DFT results

HSE06 + spin-orbit coupling predicts that CB electrons in LiBaAlF6 (P2_1/c, monoclinic) has a Seebeck coefficient at room temperature and a carrier concentration of 1e+18 cm⁻³ of -420 μV/K, a Seebeck coefficient at room temperature and a carrier concentration of 1e+19 cm⁻³ of -227 μV/K and a Seebeck coefficient at room temperature and a carrier concentration of 1e+20 cm⁻³ of -75 μV/K.

HSE06 + spin-orbit coupling predicts that mobile holes (h⁺) in scheelite-type ScVO4 (I4_1/a, tetragonal) has a Seebeck coefficient at room temperature and a carrier concentration of 1e+18 cm⁻³ of 738 μV/K, a Seebeck coefficient at room temperature and a carrier concentration of 1e+19 cm⁻³ of 540 μV/K, a Seebeck coefficient at room temperature and a carrier concentration of 1e+20 cm⁻³ of 343 μV/K and a Seebeck coefficient at room temperature and a carrier concentration of 1e+21 cm⁻³ of 158 μV/K.

r²SCAN + spin-orbit coupling gives CB electrons in olivine-type Mg2SiS4 a Seebeck coefficient at room temperature and a carrier concentration of 1e+18 cm⁻³ of -413 μV/K, a Seebeck coefficient at room temperature and a carrier concentration of 1e+19 cm⁻³ of -221 μV/K, a Seebeck coefficient at room temperature and a carrier concentration of 1e+20 cm⁻³ of -75 μV/K and a Seebeck coefficient at room temperature and a carrier concentration of 1e+21 cm⁻³ of -34 μV/K.

HSE06 + spin-orbit coupling predicts that holes in BaAl2As2 (P21/c) has a Seebeck coefficient at room temperature and a carrier concentration of 1e+18 cm⁻³ of 547 μV/K, a Seebeck coefficient at room temperature and a carrier concentration of 1e+19 cm⁻³ of 351 μV/K, a Seebeck coefficient at room temperature and a carrier concentration of 1e+20 cm⁻³ of 167 μV/K and a Seebeck coefficient at room temperature and a carrier concentration of 1e+21 cm⁻³ of 37 μV/K.

r²SCAN + spin-orbit coupling gives CB electrons in LiRhO2 (Fd-3m, cubic) a Seebeck coefficient at room temperature and a carrier concentration of 1e+18 cm⁻³ of -658 μV/K, a Seebeck coefficient at room temperature and a carrier concentration of 1e+19 cm⁻³ of -460 μV/K, a Seebeck coefficient at room temperature and a carrier concentration of 1e+20 cm⁻³ of -266 μV/K and a Seebeck coefficient at room temperature and a carrier concentration of 1e+21 cm⁻³ of -102 μV/K.

r²SCAN + spin-orbit coupling gives mobile holes (h⁺) in matlockite-type BaClF (P4/nmm, tetragonal) a Seebeck coefficient at room temperature and a carrier concentration of 1e+18 cm⁻³ of 640 μV/K, a Seebeck coefficient at room temperature and a carrier concentration of 1e+19 cm⁻³ of 443 μV/K, a Seebeck coefficient at room temperature and a carrier concentration of 1e+20 cm⁻³ of 257 μV/K and a Seebeck coefficient at room temperature and a carrier concentration of 1e+21 cm⁻³ of 113 μV/K.

r²SCAN + spin-orbit coupling predicts that mobile holes (h⁺) in CsK2Ho(PO4)2 (P-3m1, trigonal) (remark: The holes are so heavy that they may hop rather than move in bands, which the calculation assumes) has a Seebeck coefficient at room temperature and a carrier concentration of 1e+18 cm⁻³ of 793 μV/K, a Seebeck coefficient at room temperature and a carrier concentration of 1e+19 cm⁻³ of 595 μV/K, a Seebeck coefficient at room temperature and a carrier concentration of 1e+20 cm⁻³ of 397 μV/K and a Seebeck coefficient at room temperature and a carrier concentration of 1e+21 cm⁻³ of 202 μV/K.

HSE06 + spin-orbit coupling gives mobile holes (h⁺) in NaAuO2 (Cmcm, orthorhombic) a Seebeck coefficient at room temperature and a carrier concentration of 1e+18 cm⁻³ of 621 μV/K, a Seebeck coefficient at room temperature and a carrier concentration of 1e+19 cm⁻³ of 424 μV/K, a Seebeck coefficient at room temperature and a carrier concentration of 1e+20 cm⁻³ of 238 μV/K and a Seebeck coefficient at room temperature and a carrier concentration of 1e+21 cm⁻³ of 104 μV/K.

r²SCAN + spin-orbit coupling predicts that holes in NaLi3(NH2)4 (I-4) (remark: The holes are so heavy that they may hop rather than move in bands, which the calculation assumes) has a Seebeck coefficient at room temperature and a carrier concentration of 1e+18 cm⁻³ of 816 μV/K, a Seebeck coefficient at room temperature and a carrier concentration of 1e+19 cm⁻³ of 618 μV/K, a Seebeck coefficient at room temperature and a carrier concentration of 1e+20 cm⁻³ of 420 μV/K and a Seebeck coefficient at room temperature and a carrier concentration of 1e+21 cm⁻³ of 224 μV/K.

r²SCAN + spin-orbit coupling predicts that mobile holes (h⁺) in ZnSe (R3m, rhombohedral) has a Seebeck coefficient at room temperature and a carrier concentration of 1e+18 cm⁻³ of 490 μV/K, a Seebeck coefficient at room temperature and a carrier concentration of 1e+19 cm⁻³ of 299 μV/K, a Seebeck coefficient at room temperature and a carrier concentration of 1e+20 cm⁻³ of 136 μV/K and a Seebeck coefficient at room temperature and a carrier concentration of 1e+21 cm⁻³ of 37 μV/K.

HSE06 + spin-orbit coupling predicts that CB electrons in Ca3In2P4 (Pnnm, orthorhombic) has a Seebeck coefficient at room temperature and a carrier concentration of 1e+18 cm⁻³ of -465 μV/K, a Seebeck coefficient at room temperature and a carrier concentration of 1e+19 cm⁻³ of -274 μV/K, a Seebeck coefficient at room temperature and a carrier concentration of 1e+20 cm⁻³ of -115 μV/K and a Seebeck coefficient at room temperature and a carrier concentration of 1e+21 cm⁻³ of -19 μV/K.

r²SCAN + spin-orbit coupling gives mobile holes (h⁺) in BaSr2AsN (P4/mmm, tetragonal) (remark: The undoped crystal's own electrons and holes change the coefficient by 10 μV/K or more up to 10¹⁹ per cm³ at 300 K, up to 10²⁰ at 600 K and up to 10²⁰ at 900 K, and the second set's often at heavier doping and lower temperature too. Those values, of which some even have their sign reversed, hang on the gap, and on giving electrons and holes the same relaxation time. r2SCAN usually makes a gap too narrow. HSE06 gives these bands a gap of 0.50 eV) a Seebeck coefficient at room temperature and a carrier concentration of 1e+18 cm⁻³ of 10 μV/K, a Seebeck coefficient at room temperature and a carrier concentration of 1e+19 cm⁻³ of 205 μV/K, a Seebeck coefficient at room temperature and a carrier concentration of 1e+20 cm⁻³ of 102 μV/K and a Seebeck coefficient at room temperature and a carrier concentration of 1e+21 cm⁻³ of 50 μV/K.

HSE06 + spin-orbit coupling gives mobile holes (h⁺) in Ag3(SO4)F (P-43m, cubic) a Seebeck coefficient at room temperature and a carrier concentration of 1e+18 cm⁻³ of 625 μV/K, a Seebeck coefficient at room temperature and a carrier concentration of 1e+19 cm⁻³ of 427 μV/K, a Seebeck coefficient at room temperature and a carrier concentration of 1e+20 cm⁻³ of 235 μV/K and a Seebeck coefficient at room temperature and a carrier concentration of 1e+21 cm⁻³ of 87 μV/K.

HSE06 + spin-orbit coupling gives holes in YPO4·2H2O (C2/c) (remark: The holes are so heavy that they may hop rather than move in bands, which the calculation assumes) a Seebeck coefficient at room temperature and a carrier concentration of 1e+18 cm⁻³ of 783 μV/K, a Seebeck coefficient at room temperature and a carrier concentration of 1e+19 cm⁻³ of 585 μV/K, a Seebeck coefficient at room temperature and a carrier concentration of 1e+20 cm⁻³ of 388 μV/K and a Seebeck coefficient at room temperature and a carrier concentration of 1e+21 cm⁻³ of 197 μV/K.

HSE06 + spin-orbit coupling gives mobile holes (h⁺) in SnNS (P2_1/c, monoclinic) a Seebeck coefficient at room temperature and a carrier concentration of 1e+18 cm⁻³ of 530 μV/K, a Seebeck coefficient at room temperature and a carrier concentration of 1e+19 cm⁻³ of 335 μV/K, a Seebeck coefficient at room temperature and a carrier concentration of 1e+20 cm⁻³ of 154 μV/K and a Seebeck coefficient at room temperature and a carrier concentration of 1e+21 cm⁻³ of 29 μV/K.

r²SCAN + spin-orbit coupling predicts that electrons in MgZn3S4 (I-42m) has a Seebeck coefficient at room temperature and a carrier concentration of 1e+18 cm⁻³ of -301 μV/K, a Seebeck coefficient at room temperature and a carrier concentration of 1e+19 cm⁻³ of -126 μV/K and a Seebeck coefficient at room temperature and a carrier concentration of 1e+20 cm⁻³ of -33 μV/K.

r²SCAN + spin-orbit coupling predicts that mobile holes (h⁺) in Ba3SiO (Imma, orthorhombic) (remark: The undoped crystal's own electrons and holes change the coefficient by 10 μV/K or more up to 10¹⁸ per cm³ at 300 K, up to 10¹⁹ at 600 K and up to 10²⁰ at 900 K, and the second set's often at heavier doping and lower temperature too. Those values hang on the gap, and on giving electrons and holes the same relaxation time. r2SCAN usually makes a gap too narrow. HSE06 gives these bands a gap of 0.34 eV) has a Seebeck coefficient at room temperature and a carrier concentration of 1e+18 cm⁻³ of 355 μV/K, a Seebeck coefficient at room temperature and a carrier concentration of 1e+19 cm⁻³ of 192 μV/K, a Seebeck coefficient at room temperature and a carrier concentration of 1e+20 cm⁻³ of 93 μV/K and a Seebeck coefficient at room temperature and a carrier concentration of 1e+21 cm⁻³ of 51 μV/K.

r²SCAN + spin-orbit coupling predicts that mobile holes (h⁺) in rock-salt AgBr (remark: The undoped crystal's own electrons and holes change the coefficient by 10 μV/K or more up to 10¹⁸ per cm³ at 900 K, and the second set's often at heavier doping and lower temperature too. Those values hang on the gap, and on giving electrons and holes the same relaxation time. r2SCAN usually makes a gap too narrow. HSE06 gives these bands a gap of 1.92 eV) has a Seebeck coefficient at room temperature and a carrier concentration of 1e+18 cm⁻³ of 632 μV/K, a Seebeck coefficient at room temperature and a carrier concentration of 1e+19 cm⁻³ of 437 μV/K, a Seebeck coefficient at room temperature and a carrier concentration of 1e+20 cm⁻³ of 260 μV/K and a Seebeck coefficient at room temperature and a carrier concentration of 1e+21 cm⁻³ of 137 μV/K.

r²SCAN + spin-orbit coupling gives CB electrons in KCu2NbS4 (Ama2, orthorhombic) a Seebeck coefficient at room temperature and a carrier concentration of 1e+18 cm⁻³ of -700 μV/K, a Seebeck coefficient at room temperature and a carrier concentration of 1e+19 cm⁻³ of -502 μV/K, a Seebeck coefficient at room temperature and a carrier concentration of 1e+20 cm⁻³ of -306 μV/K and a Seebeck coefficient at room temperature and a carrier concentration of 1e+21 cm⁻³ of -121 μV/K.

HSE06 + spin-orbit coupling predicts that mobile holes (h⁺) in Na2TiO3 (C2/c, monoclinic) has a Seebeck coefficient at room temperature and a carrier concentration of 1e+18 cm⁻³ of 622 μV/K, a Seebeck coefficient at room temperature and a carrier concentration of 1e+19 cm⁻³ of 426 μV/K, a Seebeck coefficient at room temperature and a carrier concentration of 1e+20 cm⁻³ of 243 μV/K and a Seebeck coefficient at room temperature and a carrier concentration of 1e+21 cm⁻³ of 129 μV/K.

HSE06 + spin-orbit coupling predicts that CB electrons in Ag2HgSiSeS3 (Cm, monoclinic) has a Seebeck coefficient at room temperature and a carrier concentration of 1e+18 cm⁻³ of -289 μV/K, a Seebeck coefficient at room temperature and a carrier concentration of 1e+19 cm⁻³ of -118 μV/K and a Seebeck coefficient at room temperature and a carrier concentration of 1e+20 cm⁻³ of -33 μV/K.

HSE06 + spin-orbit coupling gives electrons in SrCa3Sn2 (Pmc21) a Seebeck coefficient at room temperature and a carrier concentration of 1e+18 cm⁻³ of -397 μV/K, a Seebeck coefficient at room temperature and a carrier concentration of 1e+19 cm⁻³ of -220 μV/K, a Seebeck coefficient at room temperature and a carrier concentration of 1e+20 cm⁻³ of -109 μV/K and a Seebeck coefficient at room temperature and a carrier concentration of 1e+21 cm⁻³ of -42 μV/K.

HSE06 + spin-orbit coupling gives CB electrons in YScWO6 (P-31c, trigonal) a Seebeck coefficient at room temperature and a carrier concentration of 1e+18 cm⁻³ of -682 μV/K, a Seebeck coefficient at room temperature and a carrier concentration of 1e+19 cm⁻³ of -485 μV/K, a Seebeck coefficient at room temperature and a carrier concentration of 1e+20 cm⁻³ of -299 μV/K and a Seebeck coefficient at room temperature and a carrier concentration of 1e+21 cm⁻³ of -144 μV/K.

HSE06 + spin-orbit coupling gives mobile holes (h⁺) in BiGa2O2(AsO4) (C2/c, monoclinic) a Seebeck coefficient at room temperature and a carrier concentration of 1e+18 cm⁻³ of 701 μV/K, a Seebeck coefficient at room temperature and a carrier concentration of 1e+19 cm⁻³ of 503 μV/K, a Seebeck coefficient at room temperature and a carrier concentration of 1e+20 cm⁻³ of 306 μV/K and a Seebeck coefficient at room temperature and a carrier concentration of 1e+21 cm⁻³ of 122 μV/K.

r²SCAN + spin-orbit coupling predicts that mobile holes (h⁺) in cotunnite-type PbF2 has a Seebeck coefficient at room temperature and a carrier concentration of 1e+18 cm⁻³ of 633 μV/K, a Seebeck coefficient at room temperature and a carrier concentration of 1e+19 cm⁻³ of 435 μV/K, a Seebeck coefficient at room temperature and a carrier concentration of 1e+20 cm⁻³ of 246 μV/K and a Seebeck coefficient at room temperature and a carrier concentration of 1e+21 cm⁻³ of 102 μV/K.

HSE06 + spin-orbit coupling gives CB electrons in Al7S10 (R32, rhombohedral) a Seebeck coefficient at room temperature and a carrier concentration of 1e+18 cm⁻³ of -566 μV/K, a Seebeck coefficient at room temperature and a carrier concentration of 1e+19 cm⁻³ of -369 μV/K, a Seebeck coefficient at room temperature and a carrier concentration of 1e+20 cm⁻³ of -183 μV/K and a Seebeck coefficient at room temperature and a carrier concentration of 1e+21 cm⁻³ of -30 μV/K.

r²SCAN + spin-orbit coupling predicts that holes in BaBiAlS4 (P21/m) has a Seebeck coefficient at room temperature and a carrier concentration of 1e+18 cm⁻³ of 622 μV/K, a Seebeck coefficient at room temperature and a carrier concentration of 1e+19 cm⁻³ of 424 μV/K, a Seebeck coefficient at room temperature and a carrier concentration of 1e+20 cm⁻³ of 229 μV/K and a Seebeck coefficient at room temperature and a carrier concentration of 1e+21 cm⁻³ of 57 μV/K.

r²SCAN + spin-orbit coupling gives mobile holes (h⁺) in BiTeO4 (C2, monoclinic) a Seebeck coefficient at room temperature and a carrier concentration of 1e+18 cm⁻³ of 653 μV/K, a Seebeck coefficient at room temperature and a carrier concentration of 1e+19 cm⁻³ of 455 μV/K, a Seebeck coefficient at room temperature and a carrier concentration of 1e+20 cm⁻³ of 260 μV/K and a Seebeck coefficient at room temperature and a carrier concentration of 1e+21 cm⁻³ of 86 μV/K.

r²SCAN + spin-orbit coupling gives CB electrons in ZnHfN2 (I4_1/amd, tetragonal) a Seebeck coefficient at room temperature and a carrier concentration of 1e+18 cm⁻³ of -436 μV/K, a Seebeck coefficient at room temperature and a carrier concentration of 1e+19 cm⁻³ of -244 μV/K, a Seebeck coefficient at room temperature and a carrier concentration of 1e+20 cm⁻³ of -87 μV/K and a Seebeck coefficient at room temperature and a carrier concentration of 1e+21 cm⁻³ of -19 μV/K.

r²SCAN + spin-orbit coupling predicts that CB electrons in ScPS4 (P-1, triclinic) has a Seebeck coefficient at room temperature and a carrier concentration of 1e+18 cm⁻³ of -585 μV/K, a Seebeck coefficient at room temperature and a carrier concentration of 1e+19 cm⁻³ of -387 μV/K, a Seebeck coefficient at room temperature and a carrier concentration of 1e+20 cm⁻³ of -197 μV/K and a Seebeck coefficient at room temperature and a carrier concentration of 1e+21 cm⁻³ of -47 μV/K.

HSE06 + spin-orbit coupling predicts that electrons in KSbO2 (C2/c) has a Seebeck coefficient at room temperature and a carrier concentration of 1e+18 cm⁻³ of -437 μV/K, a Seebeck coefficient at room temperature and a carrier concentration of 1e+19 cm⁻³ of -243 μV/K and a Seebeck coefficient at room temperature and a carrier concentration of 1e+20 cm⁻³ of -85 μV/K.

r²SCAN + spin-orbit coupling predicts that CB electrons in Cd5OS4 (I-4m2, tetragonal) has a Seebeck coefficient at room temperature and a carrier concentration of 1e+18 cm⁻³ of -250 μV/K, a Seebeck coefficient at room temperature and a carrier concentration of 1e+19 cm⁻³ of -93 μV/K and a Seebeck coefficient at room temperature and a carrier concentration of 1e+20 cm⁻³ of -26 μV/K.